Simulation summary

Task: estimate the PBEsol result for hexagonal Co2 Ga1 La1 (space group #194).
Answer: heat of formation -0.30 eV atom⁻¹

Q: What does LDA give for BeCd3S4 (space group P-43m)?
A: The heat of formation is -0.78 eV atom⁻¹.

Task: estimate the rVV10 result for rhombohedral S2 W1 (space group #166).
Answer: heat of formation -0.62 eV atom⁻¹
Experiment gives S2 W1 (C7, P63/mmc) a formation enthalpy of -259.4 kJ/mol (298.15 K).

Task: estimate the PBEsol result for tetragonal Ag2 Au5 Ni1 (space group #139).
Answer: heat of formation 0.00 eV atom⁻¹

Q: What does rev-vdW-DF2 give for trigonal Pt2 S4 Se2 Sn1 (space group #156)?
A: The heat of formation is -0.42 eV atom⁻¹.

Task: estimate the r2SCAN result for monoclinic Br1 Cl6 K1 (space group #12).
Answer: heat of formation -0.64 eV atom⁻¹

Task: estimate the r2SCAN result for hexagonal Cu3 V1 (space group #194).
Answer: heat of formation 0.13 eV atom⁻¹

Task: estimate the PET-OMat-S (machine-learned potential) result for orthorhombic Mn1 Ni1 Pd1 Pt1 (space group #47).
Answer: heat of formation -0.25 eV atom⁻¹

Q: What does PET-OMAD-S (machine-learned potential) give for Zr3VN (space group C2/m)?
A: The heat of formation is -0.66 eV atom⁻¹.

Q: What does r2SCAN give for hexagonal Al3 Co1 Hf2 (space group #194)?
A: The heat of formation is -0.53 eV atom⁻¹.

Task: estimate the r2SCAN result for tetragonal Ag1 Au1 Ir4 Y6 (space group #139).
Answer: heat of formation -0.82 eV atom⁻¹

Q: What does rVV10 give for triclinic C8H10ClNO (space group #2)?
A: The heat of formation is -0.31 eV atom⁻¹.

Q: What does RPA@r²SCAN give for orthorhombic N2 O1 Ta1 Y1 (space group #69) (remark: doubtful: it includes the strain energy of another functional's geometry)?
A: The heat of formation is -2.03 eV atom⁻¹.

Q: What does PBEsol give for orthorhombic Ba3 O4 Sn1 (space group #38)?
A: The heat of formation is -2.36 eV atom⁻¹.

Task: estimate the r²SCAN+SOC result for rhombohedral Ag2 Tl3 Zn3 (space group #155).
Answer: heat of formation 0.20 eV atom⁻¹

Task: estimate the LDA result for hexagonal Se2 V1 (space group #186) (remark: doubtful: it includes the strain energy of another functional's geometry).
Answer: heat of formation -0.71 eV atom⁻¹